| formula | symmetry | method | remark | bulk modulus [GPa] |
|---|---|---|---|---|
| Mg4RhAg | P4/mmm | MACE-MPA-0 (machine-learned potential) | - | 62 |
| Ca4Sn3As5 | Cm | PBEsol | - | 44 |
| SnCoCl<sub>4</sub>F<sub>2</sub> | #2 | r²SCAN | - | 31 |
| AlCo<sub>5</sub> | #65 | PBEsol | - | 212 |
| HfZr2NiRu2 | I4mm | SevenNet-l3i5 (machine-learned potential) | - | 174 |
| InTi<sub>2</sub>B<sub>6</sub> | #166 | PET-OMat-S (machine-learned potential) | - | 202 |
| Hg3SSeTe | P3m1 | Stillinger-Weber (force field) | - | 51 |
| ZnInTlMgF<sub>6</sub> | #216 | HISS+SOC | - | 80 |
| Al<sub>4</sub>Ni<sub>2</sub>IrRu | #25 | MACE-MPA-0 (machine-learned potential) | doubtful: the cell is unstable against strain in DFT | 193 |
| Ca<sub>4</sub>P<sub>2</sub>HI | #166 | PBEsol | - | 33 |
| AgPd<sub>5</sub>S | #123 | HSE06 | - | 149 |
| MgIrSb | F-43m | HSE06 | - | 124 |
| Cu<sub>4</sub>PtNb | #216 | MACE-MPA-0 (machine-learned potential) | - | 201 |
| B<sub>7</sub>PSb<sub>6</sub> | #119 | SevenNet-0 (machine-learned potential) | - | 117 |
| Al<sub>3</sub>Cu<sub>2</sub>Ni | #164 | PET-OMat-S (machine-learned potential) | - | 133 |
| Na<sub>3</sub>F<sub>2</sub>Cl | #164 | WC | - | 33 |
| NiMoW<sub>2</sub> | #123 | PET-OMat-S (machine-learned potential) | - | 261 |
| Ga<sub>2</sub>Ag<sub>2</sub>SeTe<sub>3</sub> | #5 | PET-OMAD-S (machine-learned potential) | - | 48 |
| Ni2AgIn3 | Cmmm | PBEsol | - | 103 |
| Ga<sub>3</sub>InS<sub>4</sub>Te<sub>2</sub> | #1 | HSE06 | - | 26 |
| PdKCsI<sub>2</sub>Cl<sub>2</sub> | #10 | HISS | - | 10 |
| LiFeI4 | I-4 | PET-OMat-S (machine-learned potential) | not the ground state | 3 |
| TiMoWC<sub>3</sub> | #174 | PBEsol | - | 321 |
| Al<sub>3</sub>Ga<sub>2</sub>PdMg<sub>3</sub> | #189 | HSE06 | - | 73 |